Relaxed structures from a DFT study of Ti substituting for Co at the coincidence interface of Si-terminated CoSi2(111) with Ru(0001)

They can include metastable forms and reference structures, such as a clean host or a free molecule. Learned potentials proposed many of the starting structures, and made any amorphous part.

A slab (Co34Ru52Si70Ti), relaxed in r2SCAN with the first 34 atoms held:
157
Lattice="9.3964 3.255 0 -7.5171 6.51 0 0 0 34.78" pbc="T T F"
Ru 3.912 2.855 12.574
Ru 2.38 4.944 12.574
Ru 4.955 5.226 12.574
Ru -1.651 2.217 12.725
Ru 1.214 2.445 12.683
Ru 6.659 3.095 12.683
Ru -4.788 6.826 12.725
Ru 0.772 7.237 12.725
Ru 3.374 7.486 12.683
Ru -3.25 4.467 12.837
Ru -0.377 4.727 12.837
Ru -2.039 7.086 12.837
Ru 9.387 3.257 13.3
Si -0.111 2.362 14.631
Si -5.432 5.419 14.631
Si -1.889 5.427 14.641
Si -0.124 8.499 14.631
Si 3.792 1.951 14.658
Si 1.656 5.5 14.658
Si 5.798 5.575 14.658
Co 3.749 4.342 14.96
Co 1.771 1.116 15.12
Co 7.531 4.242 15.12
Co 1.944 7.668 15.12
Co -3.706 4.341 15.526
Co -0.04 4.396 15.526
Co -1.921 7.544 15.526
Si 1.897 3.27 16.08
Si 5.603 3.274 16.08
Si 9.387 3.257 16.092
Si 3.747 6.482 16.08
Si -1.857 3.215 16.226
Si -3.821 6.505 16.226
Si 0.011 6.56 16.226
Ti 5.045 5.255 4.804
Ru 3.511 5.971 6.449
Ru 1.297 0.908 6.5
Ru -2.966 2.986 6.471
Ru -0.308 3.179 6.518
Ru 2.44 3.405 6.481
Ru 5.213 3.577 6.451
Ru 7.963 3.934 6.487
Ru -4.639 5.194 6.502
Ru -1.895 5.42 6.521
Ru 0.856 5.664 6.512
Ru -3.449 7.662 6.514
Ru -0.727 7.931 6.517
Ru 1.997 8.173 6.501
Ru 1.123 2.475 8.517
Ru 3.887 2.744 8.521
Ru 6.695 3.006 8.529
Ru 9.393 3.255 8.529
Ru 2.279 4.976 8.523
Ru 5.057 5.278 8.511
Ru -4.786 6.757 8.539
Ru 0.712 7.258 8.54
Ru 3.468 7.559 8.53
Ru -1.587 2.229 8.552
Ru -3.203 4.546 8.573
Ru -0.474 4.752 8.565
Ru -2.008 6.996 8.564
Ru 5.23 3.673 10.537
Ru 3.585 5.956 10.536
Ru -3.04 2.96 10.629
Ru 2.429 3.391 10.556
Ru 0.822 5.664 10.633
Ru -3.447 7.657 10.631
Ru 1.265 0.89 10.663
Ru -0.294 3.17 10.678
Ru 7.982 3.915 10.678
Ru -4.643 5.177 10.693
Ru -1.886 5.428 10.722
Ru -0.726 7.935 10.68
Ru 2.002 8.217 10.659
Si 3.748 4.343 17.513
Si 1.848 1.098 17.562
Si 7.508 4.319 17.563
Si 1.89 7.611 17.562
Si -3.767 4.339 17.753
Si -0.008 4.346 17.753
Si -1.893 7.598 17.753
Co 1.916 3.244 18.367
Co 5.614 3.304 18.368
Co 9.386 3.257 18.355
Co 3.714 6.477 18.368
Co -1.885 3.209 18.472
Co -3.813 6.532 18.472
Co 0.03 6.54 18.472
Si 0.027 2.156 19.178
Si 3.765 2.193 19.207
Si -5.679 5.401 19.178
Si -1.889 5.427 19.209
Si 1.88 5.399 19.206
Si 5.6 5.431 19.207
Si -0.017 8.721 19.179
Si 1.875 3.255 20.706
Si 5.627 3.263 20.706
Si 9.386 3.256 20.686
Si 3.745 6.507 20.706
Si -1.888 3.255 20.759
Si -3.77 6.512 20.759
Si -0.009 6.514 20.759
Co -0.001 2.162 21.472
Co 3.75 2.177 21.502
Co -5.66 5.421 21.472
Co -1.889 5.426 21.494
Co 1.873 5.422 21.502
Co 5.623 5.425 21.503
Co -0.009 8.693 21.472
Si -3.777 4.341 22.249
Si -0.007 4.333 22.249
Si 1.87 1.081 22.254
Si 3.748 4.34 22.252
Si 7.509 4.343 22.255
Si -1.887 7.601 22.25
Si 1.865 7.595 22.255
Si 0.002 2.173 23.768
Si 3.738 2.161 23.804
Si -5.649 5.413 23.768
Si -1.889 5.425 23.791
Si 1.867 5.437 23.805
Si 5.641 5.418 23.806
Si -0.019 8.687 23.767
Co 3.749 4.338 24.547
Co 1.855 1.06 24.568
Co -3.774 4.342 24.551
Co -0.01 4.332 24.55
Co 7.536 4.337 24.571
Co -1.883 7.597 24.552
Co 1.857 7.617 24.569
Si 1.879 3.248 25.32
Si -1.897 3.263 25.328
Si 5.628 3.263 25.321
Si -3.755 6.509 25.326
Si -0.013 6.495 25.328
Si 3.742 6.501 25.321
Si 1.871 9.761 25.336
Si -3.758 4.331 26.843
Si -0.009 4.35 26.843
Si -1.901 7.588 26.844
Si 1.84 1.047 26.851
Si 3.749 4.337 26.851
Si 7.552 4.332 26.854
Si 1.853 7.64 26.855
Co -1.891 3.224 27.623
Co 1.886 3.185 27.613
Co 5.68 3.3 27.615
Co -3.794 6.524 27.622
Co 0.017 6.519 27.622
Co 3.683 6.525 27.613
Si 3.82 2.198 28.252
Si -0.007 2.294 28.274
Si 1.86 5.346 28.25
Si -5.542 5.356 28.271
Si -1.89 5.423 28.263
Si 5.567 5.47 28.253
Si -0.12 8.615 28.276

A slab (Co34Ru52Si70Ti), relaxed in r2SCAN with the first 34 atoms held:
157
Lattice="9.3964 3.255 0 -7.5171 6.51 0 0 0 34.78" pbc="T T F"
Ru 3.912 2.855 12.574
Ru 2.38 4.944 12.574
Ru 4.955 5.226 12.574
Ru -1.651 2.217 12.725
Ru 1.214 2.445 12.683
Ru 6.659 3.095 12.683
Ru -4.788 6.826 12.725
Ru 0.772 7.237 12.725
Ru 3.374 7.486 12.683
Ru -3.25 4.467 12.837
Ru -0.377 4.727 12.837
Ru -2.039 7.086 12.837
Ru 9.387 3.257 13.3
Si -0.111 2.362 14.631
Si -5.432 5.419 14.631
Si -1.889 5.427 14.641
Si -0.124 8.499 14.631
Si 3.792 1.951 14.658
Si 1.656 5.5 14.658
Si 5.798 5.575 14.658
Co 3.749 4.342 14.96
Co 1.771 1.116 15.12
Co 7.531 4.242 15.12
Co 1.944 7.668 15.12
Co -3.706 4.341 15.526
Co -0.04 4.396 15.526
Co -1.921 7.544 15.526
Si 1.897 3.27 16.08
Si 5.603 3.274 16.08
Si 9.387 3.257 16.092
Si 3.747 6.482 16.08
Si -1.857 3.215 16.226
Si -3.821 6.505 16.226
Si 0.011 6.56 16.226
Ru 1.298 0.907 6.505
Ru -3.039 2.941 6.517
Ru -0.306 3.17 6.52
Ru 2.449 3.412 6.504
Ru 5.206 3.676 6.503
Ru 7.95 3.931 6.505
Ru -4.63 5.182 6.52
Ru -1.886 5.424 6.523
Ru 0.841 5.67 6.517
Ru 3.6 5.932 6.504
Ru -3.463 7.665 6.517
Ru -0.722 7.922 6.519
Ru 2.006 8.181 6.505
Ru -1.592 2.255 8.539
Ru 1.123 2.482 8.517
Ru 3.912 2.736 8.513
Ru 6.674 2.993 8.517
Ru 9.388 3.256 8.534
Ru 2.28 5.002 8.514
Ru 5.059 5.282 8.514
Ru -4.779 6.754 8.539
Ru 0.709 7.265 8.539
Ru 3.455 7.546 8.518
Ru -3.184 4.533 8.562
Ru -0.466 4.749 8.562
Ru -2.012 6.995 8.561
Ru 2.43 3.393 10.542
Ru 5.231 3.674 10.542
Ru 3.588 5.96 10.542
Ru -3.04 2.961 10.634
Ru 0.824 5.663 10.635
Ru -3.448 7.659 10.634
Ru 1.266 0.893 10.66
Ru -0.296 3.167 10.681
Ru 7.978 3.916 10.662
Ru -4.642 5.178 10.681
Ru -1.888 5.428 10.723
Ru -0.728 7.937 10.682
Ru 2.003 8.217 10.661
Si 3.749 4.34 17.512
Si 1.85 1.097 17.562
Si 7.509 4.32 17.562
Si 1.89 7.611 17.56
Si -3.767 4.338 17.757
Si -0.005 4.345 17.756
Si -1.888 7.601 17.755
Co 9.384 3.259 18.348
Co 1.918 3.241 18.369
Co 5.616 3.307 18.37
Co 3.713 6.473 18.36
Co -1.886 3.213 18.477
Co -3.806 6.533 18.468
Co 0.034 6.541 18.477
Si 0.027 2.156 19.182
Si 3.769 2.194 19.206
Si -5.681 5.401 19.163
Si -1.887 5.429 19.217
Si 1.882 5.396 19.206
Si 5.598 5.432 19.207
Si -0.017 8.725 19.18
Si -0.006 0.006 20.672
Si 1.882 3.257 20.708
Si 5.628 3.263 20.711
Si -3.759 6.507 20.75
Si 3.745 6.503 20.691
Si -1.879 3.252 20.765
Si -0.011 6.512 20.764
Co -5.655 5.419 21.443
Co 0.009 2.16 21.485
Co 3.751 2.164 21.507
Co -1.889 5.422 21.513
Co 1.875 5.425 21.508
Co 5.622 5.433 21.509
Co 0.003 8.698 21.477
Si 1.874 1.089 22.28
Si -3.76 4.336 22.279
Si -0.003 4.332 22.268
Si 3.75 4.333 22.255
Si 7.509 4.349 22.259
Si -1.873 7.604 22.258
Si 1.858 7.588 22.275
Si -5.648 5.417 23.637
Si 0.022 2.179 23.78
Si 3.747 2.157 23.801
Si -1.877 5.408 23.801
Si 1.861 5.429 23.801
Si 5.64 5.43 23.804
Si 0.005 8.681 23.773
Co 1.869 1.035 24.629
Co 0 4.334 24.581
Co 3.749 4.302 24.556
Co -3.801 4.364 24.625
Co 7.511 4.362 24.573
Co -1.84 7.604 24.563
Co 1.896 7.616 24.619
Si -1.874 3.262 25.346
Si 5.638 3.261 25.342
Si 9.27 3.317 25.314
Si 3.737 6.353 25.312
Si -3.622 6.595 25.325
Si 1.88 3.242 25.352
Si 0.004 6.495 25.359
Ti -5.628 5.418 26.149
Si -3.604 4.256 26.937
Si 0.007 4.344 26.883
Si 7.558 4.317 26.901
Si 3.765 4.355 26.893
Si -1.891 7.593 26.894
Si 1.863 1.212 26.983
Si 1.741 7.547 26.965
Co 5.664 3.289 27.641
Co -1.846 3.195 27.677
Co 1.909 3.266 27.675
Co -3.805 6.495 27.69
Co -0.025 6.507 27.689
Co 3.724 6.577 27.677
Si 3.824 2.199 28.299
Si -1.867 5.414 28.329
Si 1.869 5.389 28.324
Si 5.596 5.426 28.3
Si -0.124 8.641 28.339
Si 0.021 2.301 28.374
Si -5.182 5.164 28.8

A slab (Co34Ru52Si70Ti), relaxed in r2SCAN with the first 34 atoms held:
157
Lattice="9.3964 3.255 0 -7.5171 6.51 0 0 0 34.78" pbc="T T F"
Ru 3.912 2.855 12.574
Ru 2.38 4.944 12.574
Ru 4.955 5.226 12.574
Ru -1.651 2.217 12.725
Ru 1.214 2.445 12.683
Ru 6.659 3.095 12.683
Ru -4.788 6.826 12.725
Ru 0.772 7.237 12.725
Ru 3.374 7.486 12.683
Ru -3.25 4.467 12.837
Ru -0.377 4.727 12.837
Ru -2.039 7.086 12.837
Ru 9.387 3.257 13.3
Si -0.111 2.362 14.631
Si -5.432 5.419 14.631
Si -1.889 5.427 14.641
Si -0.124 8.499 14.631
Si 3.792 1.951 14.658
Si 1.656 5.5 14.658
Si 5.798 5.575 14.658
Co 3.749 4.342 14.96
Co 1.771 1.116 15.12
Co 7.531 4.242 15.12
Co 1.944 7.668 15.12
Co -3.706 4.341 15.526
Co -0.04 4.396 15.526
Co -1.921 7.544 15.526
Si 1.897 3.27 16.08
Si 5.603 3.274 16.08
Si 9.387 3.257 16.092
Si 3.747 6.482 16.08
Si -1.857 3.215 16.226
Si -3.821 6.505 16.226
Si 0.011 6.56 16.226
Ru 1.298 0.908 6.505
Ru -3.038 2.942 6.517
Ru -0.306 3.17 6.52
Ru 2.449 3.412 6.504
Ru 5.206 3.676 6.503
Ru 7.95 3.931 6.505
Ru -4.63 5.182 6.52
Ru -1.886 5.424 6.523
Ru 0.841 5.671 6.517
Ru 3.6 5.932 6.504
Ru -3.463 7.665 6.517
Ru -0.722 7.922 6.519
Ru 2.006 8.181 6.505
Ru -1.592 2.255 8.54
Ru 1.123 2.482 8.517
Ru 3.912 2.736 8.513
Ru 6.674 2.993 8.517
Ru 9.388 3.256 8.533
Ru 2.28 5.003 8.514
Ru 5.059 5.282 8.514
Ru -4.779 6.754 8.539
Ru 0.709 7.266 8.539
Ru 3.455 7.546 8.518
Ru -3.184 4.533 8.562
Ru -0.466 4.749 8.562
Ru -2.012 6.995 8.561
Ru 2.43 3.393 10.542
Ru 5.231 3.674 10.542
Ru 3.588 5.959 10.542
Ru -3.04 2.961 10.634
Ru 0.824 5.664 10.634
Ru -3.447 7.659 10.634
Ru 1.267 0.893 10.66
Ru -0.296 3.167 10.681
Ru 7.978 3.916 10.662
Ru -4.642 5.178 10.681
Ru -1.888 5.428 10.723
Ru -0.728 7.937 10.682
Ru 2.003 8.217 10.661
Si 3.749 4.339 17.512
Si 1.85 1.095 17.563
Si 7.513 4.318 17.563
Si 1.891 7.609 17.565
Si -3.766 4.331 17.756
Si -0.01 4.347 17.755
Si -1.891 7.596 17.757
Co 1.911 3.244 18.358
Co 5.621 3.305 18.359
Co 9.389 3.255 18.363
Co 3.714 6.472 18.371
Co -1.882 3.208 18.476
Co -3.81 6.523 18.464
Co 0.027 6.542 18.477
Si 0.028 2.155 19.187
Si 3.766 2.192 19.182
Si -5.678 5.397 19.183
Si -1.89 5.423 19.214
Si 1.878 5.396 19.205
Si 5.603 5.428 19.209
Si -0.017 8.722 19.186
Si 1.883 3.252 20.689
Si 5.636 3.265 20.692
Si -3.768 6.502 20.745
Si 3.745 6.505 20.708
Si 1.87 9.758 20.699
Si -1.878 3.247 20.767
Si 0.001 6.502 20.765
Co 0.022 2.157 21.491
Co 3.762 2.173 21.459
Co -5.653 5.418 21.486
Co -1.893 5.425 21.505
Co 1.881 5.407 21.504
Co 5.621 5.422 21.51
Co -0.015 8.683 21.491
Si 7.52 4.343 22.249
Si 1.874 1.069 22.278
Si -3.773 4.331 22.267
Si -0.01 4.332 22.258
Si 3.753 4.347 22.284
Si -1.874 7.589 22.279
Si 1.867 7.587 22.261
Si 3.764 2.167 23.645
Si 0.017 2.158 23.791
Si -5.664 5.429 23.782
Si -1.882 5.427 23.788
Si 1.89 5.428 23.798
Si 5.627 5.425 23.806
Si 0 8.661 23.793
Co 1.924 1.091 24.627
Co -3.778 4.322 24.58
Co 3.754 4.291 24.63
Co 7.551 4.349 24.551
Co -0.027 4.36 24.562
Co -1.911 7.599 24.623
Co 1.874 7.59 24.576
Si 0.005 0.001 25.347
Si -1.888 3.246 25.345
Si 1.735 3.32 25.325
Si 5.782 3.314 25.313
Si -3.754 6.365 25.323
Si 3.744 6.508 25.346
Si 0.004 6.514 25.359
Ti 3.76 2.18 26.149
Si 0.006 4.322 26.893
Si 7.502 4.33 26.89
Si -3.76 4.383 26.91
Si 3.754 4.509 26.942
Si 1.868 7.591 26.882
Si 1.778 1 26.979
Si -1.772 7.495 26.968
Co -1.921 3.251 27.642
Co 1.914 3.212 27.69
Co 5.597 3.186 27.679
Co 9.374 3.266 27.671
Co 0.01 6.482 27.688
Co 3.788 6.56 27.677
Si -0.059 2.204 28.299
Si -1.787 5.327 28.343
Si 1.877 5.434 28.328
Si 5.657 5.384 28.3
Si 0.036 8.684 28.323
Si -5.76 5.37 28.372
Si 3.755 2.681 28.802
